Simulation summary

## Cd3 S2 Sn2 Te3 in R3m
r²SCAN results
energy of formation: -0.4 eV per atom

## trinickel tetrasulfide in R3̄m
LDA results
remark: doubtful: it includes the strain energy of another functional's geometry
energy of formation: -0.5 eV per atom
measured: Ni3S4 (Fd-3m): formation enthalpy = -301.11 kJ/mol (298 K)

## Ge1 Mn16 Pb1 in C2/m
PET-OMat-S (machine-learned potential) results
energy of formation: 0.1 eV per atom

## Ac1 Bi2 Li2 Na1 in P3̄m1
r²SCAN results
energy of formation: -0.9 eV per atom

## As1 B1 Cd1 O5 in P3₁21
SCAN+rVV10 results
remark: doubtful: it includes the strain energy of another functional's geometry
energy of formation: -1.8 eV per atom

## Al1 Co4 Ni3 in P4/mmm
SCAN results
remark: doubtful: it includes the strain energy of another functional's geometry
energy of formation: -0.2 eV per atom

## Hg5 Se3 Te4 Zn2 in R3m
r²SCAN results
energy of formation: -0.3 eV per atom

## Cu12 Mg3 W1 in P4/mmm
r²SCAN results
energy of formation: 0.1 eV per atom

## Cl6 Ir1 K1 Mg1 in P312
PET-MAD-S 1.6 (machine-learned potential) results
energy of formation: -1.6 eV per atom

## Pb5 S5 Se1 Sn1 in Pm
r²SCAN results
remark: doubtful: it includes the strain energy of another functional's geometry
energy of formation: -0.6 eV per atom

## Cu1 Sc2 in I4/mmm
AM05 results
energy of formation: -0.1 eV per atom

## C1 Hf3 N3 Nb1 in Amm2
r²SCAN results
remark: doubtful: two programs disagree under PBEsol
energy of formation: -1.6 eV per atom

## Cr2NiAg in P4/mmm
PET-OMat-S (machine-learned potential) results
energy of formation: 0.5 eV per atom

## As2 Ba2 Ca1 Cd2 Mg1 Sb2 in Cm
PBEsol results
energy of formation: -0.8 eV per atom

## Fe1 Pt5 in P4/mmm
r²SCAN results
energy of formation: -0.2 eV per atom

## InPS in C2/m
HSE06+D3(BJ) results
energy of formation: -0.3 eV per atom

## Hg6 S5 Se1 in P31m
PBEsol results
energy of formation: -0.2 eV per atom

## Ca1 Pb4 S5 in I4/m
PBEsol results
energy of formation: -0.9 eV per atom

## Cr1 Pt6 V1 in P6̄m2
PBEsol results
energy of formation: -0.3 eV per atom

## Hg2 Mg1 Mn2 Te5 in Cm
PET-OMat-S (machine-learned potential) results
energy of formation: -0.3 eV per atom

## Ga1 Hf1 Li1 Pt1 in F4̄3m
RPA@r2SCAN results
energy of formation: -0.8 eV per atom

## ZrRuFeGe in F-43m
PBEsol results
energy of formation: -0.5 eV per atom

## As1 Au1 Se4 in C2/c
PBEsol results
energy of formation: 0.1 eV per atom

## Si3 Ti2 Zr2 in C2/m
PBEsol results
energy of formation: -0.7 eV per atom